cubic AlMo3 (Pm-3n), boron trapped by the molybdenum vacancy by RPBE on rescaled r2SCAN geometries (remark: not checked against measurements) → log10 of the vacancy concentration per host atom required to trap 50% of the B at 100 °C -40.3, log10 of the vacancy concentration per host atom required to trap 50% of the B at 400 °C -22.9, log10 of the vacancy concentration per host atom required to trap 50% of the B at 800 °C -14.8
tetragonal Al3Ru2 (I4/mmm), boron trapped by the ruthenium vacancy by r2SCAN+rVV10 on rescaled r2SCAN geometries (remark: not checked against measurements) → log10 of the vacancy concentration per host atom required to trap 50% of the B at 100 °C -19.5, log10 of the vacancy concentration per host atom required to trap 50% of the B at 400 °C -11.1, log10 of the vacancy concentration per host atom required to trap 50% of the B at 800 °C -7.2